Relaxed structures from a DFT study of Al on Ga's site at the Ga core of the 30° Shockley partial in GaAs (F-43m)

They can include metastable forms and reference structures, such as a clean host or a free molecule. Learned potentials proposed many of the starting structures, and made any amorphous part.

The defect in the dipole's cell (AlAs288Ga287, charge +2), relaxed in r2SCAN:
576
Lattice="21.4436 -19.6645 0.9696 20.3312 19.6645 -0.8532 0 0 16.0337" pbc="T T T"
As 12.494 9.399 -0.356
Ga 28.722 10.221 -0.289
As 17.195 6.131 -0.183
Ga 26.447 6.948 -0.19
As 19.487 9.395 -0.167
As 26.423 9.394 -0.206
Ga 14.827 10.211 -0.239
Ga 21.802 10.209 -0.158
As 14.852 12.676 -0.218
Ga 24.113 13.478 -0.154
As 21.909 2.851 -0.063
Ga 17.261 3.68 -0.114
Ga 24.206 3.674 -0.08
As 24.148 6.124 -0.145
Ga 19.513 6.942 -0.148
As 21.803 12.663 -0.129
Ga 17.185 13.486 -0.144
As 17.246 15.945 -0.066
As 24.135 15.931 -0.084
Ga 19.579 16.779 -0.035
As 12.972 -0.459 0.143
Ga 15.218 0.411 0.057
Ga 22.032 0.4 0.055
Ga 12.989 -2.919 0.287
Ga 26.847 -2.875 0.265
As 29.29 -6.952 0.414
As 31.644 -3.613 0.435
Ga 10.73 -6.305 0.467
Ga 31.619 -6.101 0.511
As 10.758 -3.897 0.474
As 8.393 -7.011 0.592
Ga 6.099 -2.902 0.715
Ga 33.998 -2.81 0.848
As 6.138 -0.429 0.851
Ga 3.9 0.442 0.954
As 41.203 -0.421 1.076
Ga 38.915 0.419 1.128
As 34.127 -0.354 1.223
As 4.221 2.882 1.197
Ga 6.584 3.682 1.264
As 6.638 6.139 1.369
Ga 34.487 3.77 1.499
As 34.529 6.204 1.533
Ga 8.983 6.919 1.56
Ga 11.328 10.238 1.623
As 11.428 2.805 1.684
As 32.19 3.006 1.693
As 13.69 6.125 1.724
Ga 29.894 7.019 1.693
As 29.889 9.45 1.7
As 9.581 -0.624 1.761
Ga 13.744 3.669 1.8
As 27.614 6.145 1.805
Ga 16.017 6.942 1.805
As 16 9.399 1.778
As 22.959 9.391 1.843
Ga 18.324 10.212 1.834
Ga 25.266 10.207 1.808
As 25.26 12.656 1.833
As 18.434 2.856 1.916
As 25.371 2.857 1.93
Ga 20.743 3.672 1.93
Ga 27.657 3.695 1.885
As 20.678 6.124 1.866
Ga 22.987 6.94 1.86
As 18.338 12.669 1.863
Ga 20.659 13.487 1.885
Ga 23.025 16.774 1.949
As 30.033 -0.416 2.013
As 20.707 15.943 1.961
As 16.285 -0.416 2.117
As 23.206 -0.424 2.07
Ga 11.766 0.392 2.076
Ga 18.583 0.408 2.077
Ga 25.493 0.406 2.053
As 18.73 -16.786 2.193
Ga 21.047 -15.954 2.164
As 21.109 -13.501 2.245
As 21.042 -3.687 2.197
Ga 16.413 -2.867 2.219
Ga 23.351 -2.875 2.205
Ga 16.505 -12.657 2.307
Ga 23.431 -12.686 2.258
As 16.505 -10.212 2.331
As 23.45 -10.23 2.29
Ga 18.816 -9.401 2.289
Ga 25.775 -9.422 2.336
As 18.791 -6.951 2.274
As 25.765 -6.964 2.313
Ga 21.102 -6.139 2.261
As 14.12 -3.702 2.306
As 28.045 -3.691 2.304
Ga 30.359 -2.839 2.349
Ga 14.159 -6.154 2.35
Ga 28.088 -6.15 2.389
Ga 9.556 -3.011 2.405
Ga 32.156 0.664 2.382
As 30.449 -10.268 2.489
Ga 11.876 -9.43 2.467
As 11.863 -6.992 2.494
As 32.794 -6.947 2.545
Ga 7.233 -6.202 2.611
Ga 35.133 -6.158 2.744
As 7.249 -3.758 2.665
Ga 7.489 0.41 2.742
As 35.192 -3.695 2.821
Ga 37.547 -2.889 2.917
As 2.83 -0.426 2.961
Ga 0.55 0.423 3.011
As 37.779 -0.433 3.116
Ga 35.503 0.384 3.187
As 7.796 2.822 3.258
As 35.62 2.866 3.44
Ga 10.171 3.579 3.61
As 10.164 6.065 3.596
Ga 33.379 7.006 3.556
Ga 31.076 3.862 3.704
As 31.052 6.272 3.686
Ga 12.493 6.921 3.702
As 12.495 9.396 3.652
Ga 28.73 10.235 3.723
As 14.929 2.851 3.848
As 17.189 6.125 3.827
Ga 26.454 6.958 3.813
As 19.487 9.395 3.842
As 26.429 9.406 3.803
Ga 14.826 10.21 3.77
As 14.849 12.674 3.789
As 21.915 2.854 3.947
As 28.841 2.868 3.863
Ga 17.253 3.671 3.899
Ga 24.211 3.677 3.926
As 24.155 6.128 3.864
Ga 19.509 6.94 3.861
Ga 21.804 10.212 3.851
As 21.813 12.669 3.879
Ga 17.18 13.483 3.869
Ga 24.127 13.489 3.855
As 24.177 15.947 3.924
Ga 28.908 0.392 4.032
As 17.238 15.94 3.95
Ga 19.567 16.773 3.98
As 19.77 -0.417 4.078
As 26.632 -0.425 4.087
Ga 15.061 0.408 4.09
Ga 22.061 0.405 4.067
As 22.187 -16.782 4.159
Ga 17.586 -15.952 4.214
Ga 24.518 -15.953 4.177
As 17.581 -3.688 4.221
As 24.529 -3.695 4.231
Ga 19.881 -2.868 4.193
As 12.736 -0.437 4.198
As 17.645 -13.497 4.289
As 24.587 -13.499 4.265
Ga 19.958 -12.677 4.257
Ga 26.919 -12.691 4.332
As 19.969 -10.223 4.289
Ga 15.354 -9.403 4.348
Ga 22.286 -9.41 4.29
As 15.331 -6.958 4.339
As 22.267 -6.956 4.274
Ga 17.635 -6.138 4.28
Ga 24.586 -6.15 4.302
Ga 12.942 -2.884 4.299
Ga 26.842 -2.872 4.27
As 13.052 -10.229 4.435
As 26.951 -10.229 4.354
As 29.297 -6.943 4.416
As 31.658 -3.592 4.412
Ga 29.285 -9.419 4.465
Ga 10.671 -6.136 4.485
Ga 31.625 -6.082 4.507
As 10.638 -3.659 4.498
As 8.383 -6.986 4.604
Ga 6.168 -2.905 4.718
Ga 34.041 -2.857 4.827
As 6.408 -0.441 4.813
Ga 4.082 0.415 4.931
Ga 32.259 0.658 4.876
As 41.165 -0.427 5.105
As 34.387 -0.433 5.214
Ga 38.891 0.423 5.157
As 4.248 2.871 5.196
Ga 6.598 3.672 5.258
As 6.647 6.133 5.365
Ga 34.52 3.776 5.46
As 34.543 6.209 5.533
As 32.241 2.986 5.641
Ga 8.987 6.92 5.56
Ga 11.327 10.241 5.627
As 11.386 2.781 5.715
As 13.677 6.108 5.737
Ga 29.895 7.021 5.708
As 29.89 9.452 5.716
Ga 13.724 3.645 5.818
Ga 27.663 3.695 5.84
As 27.616 6.147 5.81
Ga 16.008 6.933 5.814
As 15.996 9.393 5.787
Ga 18.322 10.207 5.843
Ga 25.264 10.203 5.817
As 25.255 12.65 5.848
As 18.438 2.857 5.922
As 25.377 2.858 5.937
Ga 20.745 3.674 5.936
As 20.679 6.125 5.873
Ga 22.987 6.94 5.865
As 22.957 9.39 5.852
As 18.339 12.666 5.871
Ga 20.66 13.487 5.891
Ga 23.031 16.781 5.946
As 30.261 -0.35 5.995
As 20.712 15.944 5.966
As 16.306 -0.421 6.066
As 23.211 -0.421 6.099
Ga 18.596 0.409 6.053
Ga 25.5 0.408 6.077
As 18.727 -16.782 6.198
Ga 21.044 -15.949 6.173
As 21.045 -3.684 6.213
Ga 16.414 -2.871 6.213
Ga 23.355 -2.872 6.217
As 21.108 -13.496 6.253
Ga 16.516 -12.652 6.308
Ga 23.429 -12.675 6.267
As 16.51 -10.208 6.343
As 23.454 -10.22 6.297
Ga 18.82 -9.397 6.299
Ga 25.78 -9.411 6.345
As 25.777 -6.951 6.32
As 18.793 -6.947 6.288
Ga 14.164 -6.157 6.344
Ga 21.105 -6.137 6.273
As 14.121 -3.707 6.285
As 28.076 -3.667 6.3
Ga 30.394 -2.794 6.326
Ga 11.627 0.381 6.272
Ga 11.877 -9.432 6.436
As 11.866 -6.996 6.434
Ga 28.104 -6.133 6.39
As 30.451 -10.267 6.493
As 32.791 -6.944 6.547
Ga 7.226 -6.213 6.636
Ga 9.523 -3.009 6.623
As 7.224 -3.775 6.713
Ga 35.134 -6.172 6.759
As 35.191 -3.71 6.837
Ga 37.541 -2.89 6.935
As 2.86 -0.417 6.91
Ga 7.348 0.431 6.943
Ga 0.571 0.423 6.984
As 37.762 -0.429 7.161
Ga 35.508 0.46 7.202
As 9.515 -0.617 7.253
As 7.758 2.849 7.285
As 35.63 2.908 7.439
Ga 33.381 7.019 7.55
Ga 10.149 3.597 7.632
Ga 31.072 3.777 7.642
As 10.155 6.076 7.607
As 31.076 6.211 7.679
Ga 12.488 6.924 7.71
As 12.494 9.399 7.658
Ga 28.722 10.222 7.737
As 17.194 6.132 7.835
Ga 26.449 6.947 7.817
As 26.424 9.394 7.811
Ga 14.827 10.207 7.781
As 14.853 12.671 7.802
As 14.948 2.849 7.855
As 28.822 2.896 7.859
Ga 17.259 3.681 7.903
Ga 24.21 3.676 7.928
As 24.149 6.125 7.873
Ga 19.512 6.943 7.869
As 19.486 9.396 7.852
Ga 21.801 10.209 7.859
As 21.803 12.663 7.89
Ga 17.185 13.483 7.878
Ga 24.112 13.479 7.865
As 24.135 15.932 7.936
Ga 29.018 0.456 7.958
As 21.912 2.852 7.955
As 17.246 15.944 7.961
Ga 19.581 16.777 7.99
As 19.734 -0.414 8.093
As 26.73 -0.414 8.075
Ga 15.215 0.412 8.074
Ga 22.036 0.402 8.08
As 22.193 -16.782 8.162
Ga 24.525 -15.956 8.177
Ga 17.609 -15.942 8.224
As 17.566 -3.682 8.231
As 24.551 -3.683 8.238
Ga 19.871 -2.865 8.201
As 12.97 -0.459 8.16
As 17.651 -13.49 8.297
As 24.589 -13.501 8.265
Ga 19.964 -12.672 8.267
Ga 26.924 -12.701 8.334
As 19.976 -10.219 8.298
Ga 22.293 -9.405 8.299
As 15.317 -6.952 8.35
As 22.278 -6.95 8.282
Ga 17.625 -6.134 8.29
Ga 24.598 -6.14 8.308
Ga 12.989 -2.919 8.304
Ga 26.871 -2.867 8.268
As 13.033 -10.205 8.441
As 26.952 -10.236 8.36
Ga 15.345 -9.4 8.354
As 29.293 -6.948 8.423
As 31.637 -3.608 8.414
Ga 29.284 -9.426 8.471
Ga 10.73 -6.304 8.486
Ga 31.621 -6.1 8.516
As 10.758 -3.896 8.492
As 8.393 -7.01 8.615
Ga 6.099 -2.902 8.733
Ga 33.998 -2.899 8.826
As 6.137 -0.429 8.872
Ga 3.9 0.442 8.977
As 41.209 -0.423 9.114
As 34.286 -0.428 9.153
Ga 38.923 0.421 9.17
As 4.22 2.883 9.215
Ga 6.583 3.682 9.282
As 6.637 6.139 9.386
Ga 34.551 3.789 9.47
As 34.54 6.217 9.533
Ga 32.22 0.667 9.59
Ga 8.982 6.918 9.576
Ga 11.327 10.234 9.638
As 11.428 2.805 9.7
As 32.232 3.046 9.675
As 13.689 6.126 9.74
Ga 29.909 6.992 9.702
As 29.896 9.429 9.72
As 9.581 -0.624 9.779
Ga 13.743 3.67 9.817
As 27.619 6.148 9.817
Ga 16.015 6.942 9.824
As 15.999 9.4 9.799
Ga 25.265 10.206 9.824
As 18.432 2.856 9.932
As 25.376 2.856 9.94
Ga 20.741 3.674 9.944
Ga 27.654 3.703 9.859
As 20.677 6.125 9.882
Ga 22.985 6.941 9.874
As 22.958 9.392 9.86
Ga 18.323 10.211 9.853
As 18.338 12.668 9.884
As 25.261 12.655 9.85
Ga 20.659 13.486 9.905
As 20.708 15.942 9.984
Ga 23.026 16.774 9.969
As 16.281 -0.416 10.134
As 23.238 -0.419 10.085
As 30.144 -0.41 10.072
Ga 11.765 0.393 10.093
Ga 18.578 0.409 10.093
Ga 25.538 0.408 10.057
As 18.736 -16.782 10.21
Ga 21.054 -15.952 10.183
As 21.051 -3.682 10.213
Ga 16.411 -2.868 10.236
Ga 23.363 -2.87 10.219
As 21.111 -13.498 10.262
Ga 16.52 -12.652 10.315
Ga 23.434 -12.682 10.275
As 16.509 -10.208 10.346
As 23.455 -10.225 10.306
Ga 18.821 -9.397 10.304
As 25.775 -6.955 10.329
As 18.795 -6.947 10.29
Ga 21.108 -6.135 10.277
As 14.119 -3.704 10.323
As 28.07 -3.677 10.316
Ga 25.78 -9.416 10.352
Ga 14.158 -6.156 10.367
Ga 28.102 -6.145 10.402
Ga 9.556 -3.011 10.422
Ga 30.405 -2.87 10.369
As 30.448 -10.269 10.505
Ga 11.878 -9.436 10.481
As 11.863 -6.997 10.511
As 32.789 -6.95 10.558
Ga 7.232 -6.201 10.631
As 7.25 -3.758 10.683
Ga 35.129 -6.17 10.766
As 35.177 -3.7 10.842
Ga 7.491 0.411 10.759
Ga 37.532 -2.893 10.937
As 2.829 -0.426 10.986
Ga 0.548 0.423 11.042
As 37.715 -0.425 11.144
Ga 35.454 0.474 11.199
As 7.797 2.823 11.274
As 35.62 2.917 11.46
Ga 10.171 3.58 11.627
As 10.164 6.065 11.613
Ga 33.391 6.991 11.569
Ga 31.036 3.795 11.71
As 31.072 6.219 11.699
Ga 12.492 6.921 11.719
As 12.494 9.397 11.669
Ga 28.733 10.227 11.737
As 17.188 6.124 11.844
Ga 26.452 6.957 11.826
As 26.429 9.404 11.818
Ga 14.824 10.213 11.79
As 14.844 12.68 11.815
As 14.928 2.851 11.865
As 28.799 2.894 11.882
Ga 17.252 3.67 11.915
Ga 24.209 3.679 11.936
As 24.153 6.129 11.877
Ga 19.508 6.939 11.878
As 19.487 9.394 11.859
Ga 21.803 10.211 11.868
As 21.815 12.667 11.897
Ga 17.177 13.486 11.887
Ga 24.128 13.488 11.871
As 24.18 15.946 11.941
As 21.915 2.854 11.958
As 17.228 15.946 11.969
Ga 19.561 16.775 11.997
As 19.77 -0.418 12.087
As 26.685 -0.425 12.098
Ga 15.059 0.408 12.107
Ga 22.062 0.404 12.07
Ga 28.951 0.46 12.051
As 22.187 -16.782 12.181
Ga 24.518 -15.953 12.196
Ga 17.611 -15.943 12.235
As 17.581 -3.69 12.236
As 24.543 -3.688 12.247
Ga 19.882 -2.869 12.207
As 12.734 -0.438 12.215
As 17.646 -13.49 12.308
As 24.585 -13.5 12.283
Ga 19.962 -12.673 12.275
Ga 26.918 -12.693 12.349
As 19.971 -10.22 12.306
Ga 22.289 -9.407 12.307
As 22.272 -6.952 12.29
Ga 17.634 -6.141 12.296
Ga 24.593 -6.146 12.318
Ga 12.942 -2.885 12.316
Ga 26.863 -2.879 12.287
As 26.948 -10.231 12.371
Ga 15.353 -9.41 12.363
As 15.329 -6.964 12.355
As 29.29 -6.951 12.436
As 31.638 -3.625 12.45
As 13.05 -10.242 12.45
Ga 29.282 -9.427 12.482
Ga 10.671 -6.14 12.502
Ga 31.621 -6.116 12.533
As 10.638 -3.663 12.515
As 8.384 -6.992 12.619
Ga 6.169 -2.904 12.735
Ga 33.998 -2.895 12.848
As 6.412 -0.441 12.83
Ga 4.087 0.415 12.949
As 41.131 -0.423 13.123
As 34.264 -0.425 13.185
Ga 38.847 0.425 13.188
As 4.25 2.871 13.214
Ga 6.599 3.672 13.275
As 6.647 6.133 13.383
Ga 34.543 3.783 13.514
As 34.536 6.212 13.562
Ga 8.987 6.919 13.578
Ga 11.327 10.236 13.648
Ga 32.197 0.665 13.686
As 11.387 2.781 13.732
As 32.22 3.047 13.712
Ga 29.901 6.999 13.724
As 29.893 9.435 13.724
Ga 13.724 3.645 13.835
As 13.678 6.109 13.754
As 27.611 6.152 13.827
Ga 16.008 6.932 13.831
As 15.996 9.393 13.804
Ga 25.264 10.201 13.833
As 18.438 2.856 13.937
As 25.362 2.856 13.95
Ga 27.637 3.708 13.892
As 20.679 6.123 13.889
Ga 22.987 6.938 13.882
As 22.957 9.388 13.868
Ga 18.322 10.207 13.858
As 25.256 12.648 13.864
As 18.339 12.666 13.886
Ga 20.66 13.487 13.906
Ga 20.745 3.672 13.951
As 20.713 15.944 13.979
Ga 23.031 16.781 13.96
As 16.305 -0.422 14.08
As 23.203 -0.424 14.098
As 30.118 -0.42 14.099
Ga 18.596 0.407 14.064
Ga 25.49 0.406 14.077
As 18.718 -16.782 14.227
Ga 21.041 -15.951 14.195
As 21.044 -3.687 14.226
Ga 16.413 -2.873 14.228
Ga 23.354 -2.875 14.23
As 21.103 -13.498 14.273
Ga 16.516 -12.654 14.332
Ga 23.426 -12.678 14.286
As 23.45 -10.223 14.315
Ga 18.818 -9.4 14.317
As 25.771 -6.957 14.34
As 18.791 -6.95 14.304
Ga 21.103 -6.139 14.289
As 14.121 -3.71 14.301
As 28.061 -3.682 14.333
Ga 11.628 0.381 14.289
As 16.506 -10.21 14.361
Ga 25.777 -9.417 14.364
As 11.866 -7.003 14.45
Ga 14.163 -6.16 14.36
Ga 28.098 -6.149 14.416
Ga 30.396 -2.88 14.4
As 30.45 -10.269 14.512
Ga 11.877 -9.441 14.454
As 32.788 -6.95 14.575
Ga 7.227 -6.214 14.649
Ga 9.524 -3.01 14.64
As 7.226 -3.775 14.728
Ga 35.124 -6.154 14.781
As 35.165 -3.683 14.874
As 2.858 -0.417 14.92
Ga 37.524 -2.882 14.951
Ga 0.568 0.423 14.99
Ga 7.352 0.432 14.959
As 37.669 -0.417 15.174
As 9.517 -0.617 15.27
Al 35.382 0.451 15.296
As 7.76 2.85 15.302
As 35.607 2.899 15.498
Ga 10.15 3.597 15.649
As 10.155 6.076 15.625
Ga 33.373 7.014 15.59
As 31.061 6.218 15.711
Ga 12.489 6.924 15.728
Ga 31.037 3.787 15.765
As 14.95 2.849 15.872
As 28.79 2.892 15.89
As 19.731 -0.416 16.104
As 26.648 -0.425 16.092
Ga 28.908 0.453 16.058
As 22.193 -16.784 16.179
Ga 24.525 -15.957 16.193
As 17.564 -3.684 16.247
Ga 19.869 -2.867 16.216
Ga 17.59 -15.943 16.252
As 17.642 -13.493 16.322
As 24.588 -13.503 16.282
Ga 19.957 -12.676 16.287
As 19.97 -10.223 16.316
Ga 22.287 -9.41 16.317
As 22.27 -6.957 16.3
Ga 17.623 -6.136 16.307
Ga 24.588 -6.148 16.328
As 24.533 -3.693 16.255
Ga 26.923 -12.703 16.351
As 26.95 -10.238 16.378
Ga 15.342 -9.403 16.375
As 15.315 -6.954 16.367
As 13.029 -10.208 16.461
Ga 29.282 -9.428 16.491
